{"formula": "Hf-Nb-Tc compound HfNb2Tc", "sg": "Immm", "xc": "r2SCAN", "net magnetic moment μ [μB per atom]": 0.0}